DFT results

[PBEsol] CuCo (10-10) surface (P-3m1), 6.5 Å thin film: net moment = 0.83 μB per atom
[PW91] Ni6PtPdCo6Fe2 (I-42m): net moment = 1.20 μB per atom
[HSE06] MnZnS2 (P3m1), (11-20) surface, 5.8 Å film (remark: not the ground state): net moment = 1.25 μB per atom
[BLYP] ferrite (Fe): net moment = 2.37 μB per atom [lab value: saturation moment per atom 2.22 μB (from saturation magnetisation)]
[r2SCAN] Co3NiH4 (Pm-3m): net moment = 0.57 μB per atom
[PBE] TaW, (010) film, about 12 Å thick ({110} on the underlying cubic axes), with Ti for the outermost Ta: net moment = 0.04 μB per atom
[PBE] corundum V2O3 (0001) surface (R-3c), 9.5 Å thin film: net moment = 0.60 μB per atom
[revPBE] tetragonal MoO2: net moment = 0.67 μB per atom
[LDA] FeNiB (Fmmm), (110) surface, 5.3 Å film: net moment = 0.75 μB per atom
[revPBE] AlCo (10-10) surface (R-3m), 4.6 Å thin film: net moment = 0.42 μB per atom
[BLYP] TiYSi (100) surface (P4/nmm), 6.1 Å thin film (remark: doubtful): net moment = 0.21 μB per atom
[PBEsol] Co, (001) slab, approximately 9 Å thick: net moment = 1.70 μB per atom
[PBE] NiCoSi2 (110) surface (Pmm2), 6.6 Å thin film (remark: doubtful): net moment = 0.06 μB per atom
[PBE] L10-ordered GaMn: net moment = 1.21 μB per atom
[vdW-DF-C09] AuNi (001) surface (C2/m), 17.1 Å thin film: net moment = 0.21 μB per atom
[LDA] AlB2, (11-20) slab, thickness ≈ 8 Å, Mn substituted for the outermost Al: net moment = 0.28 μB per atom
[PBE] FeRu2Si (110) surface (Fm-3m), 8.3 Å thin film: net moment = 0.86 μB per atom
[PBE] CrCuS2 (R3m): net moment = 0.75 μB per atom
[PBE] FeMnB8 (P2/m): net moment = 0.05 μB per atom
[PBEsol] Co4ScSm (F-43m) (remark: doubtful): net moment = 0.25 μB per atom
[r2SCAN] Fe3Co2 (Fmmm), (010) surface, 3.9 Å film: net moment = 2.45 μB per atom
[RPBE] Cu3Co (P4/mmm): net moment = 0.41 μB per atom
[PBEsol] CoFe2O3 (001) surface (I4/mmm), 12.6 Å thin film (remark: doubtful): net moment = 1.83 μB per atom
[r2SCAN] FeMnSb (P-62m): net moment = 1.88 μB per atom